crystal, space group, case, theory, result
LuO3Y, "R-3, No. 148", -, MACE-MPA-0 (machine-learned potential), bulk modulus 146 GPa
As2OSe2, "C2/m, No. 12", -, HSE06+D3, density ρ 5.097 g/cm^3; average nearest-neighbor distance ⟨dNN⟩ 2.160 angstrom; length of lattice vector a 10.97 angstrom; lattice parameter b 3.916 angstrom; lattice parameter c 10.04 angstrom; conventional unit cell angle β 101.8 degrees
Fe4PtPd3, Cmmm, "neutral Pd vacancy (site 2 of 3), 32-atom cell, from the pure elements", PET-OMat-S (machine-learned potential), ΔEf 2.16 eV
HfNTa2, "P4/nmm, No. 129", "Mo_Hf defect, 1/8 substitution", hybrid DFT (HSE06), substitutional energy 2.47 eV